At the DD-PBE0 on HSE06 geometries level, the tantalum-aluminum pair (Ta_Hf–Al_Hf) in hafnium zirconium oxide HfZrO4 [Pc, no. 7] (polar orthorhombic phase, Hf and Zr in alternate (001) planes, charge +1, spin 1/2, about C1 symmetry, nucleus: Hf with 7 O at 2.05 to 2.27 Å, 3.72 Å from the atom with the most spin) (remark: the isotropic part lacks core polarization) shows a Hf-177 isotropic HFCC of -5.46 MHz and a dipolar ¹⁷⁷Hf hyperfine coupling constant T (A∥ = a_iso + 2T) of 0.19 MHz.
At the DFT-HSE06 level, the oxygen-zirconium pair (O_i–Zr_Hf) in monoclinic HfO2 (charge +1, spin 1/2, about C1 symmetry, nucleus: Hf with 8 O at 2.06 to 2.58 Å, 2.58 Å from the atom with the most spin) (remark: this charge is never the stable one; the isotropic part lacks core polarization) shows a Hf-177 isotropic HFCC of -4.76 MHz and a dipolar ¹⁷⁷Hf hyperfine coupling constant T (A∥ = a_iso + 2T) of -0.19 MHz.
According to DD-PBE0 on HSE06 geometries, the vacancy-fluorine pair (V_O–F_O) in tetragonal HfSiO4 [I4_1/amd, no. 141] (charge -2, spin 1/2, about Cs symmetry, nucleus: Hf with 6 O at 2.09 to 2.33 Å and 1 F at 2.23 Å, 3.4 Å from the atom with the most spin) (remark: hardly checked against measurements for such a metal; the orbital term is left out, and may be large; the isotropic part lacks core polarization) has a Hf-177 isotropic HFCC of -15.4 MHz and a dipolar ¹⁷⁷Hf hyperfine coupling constant T (A∥ = a_iso + 2T) of -0.56 MHz.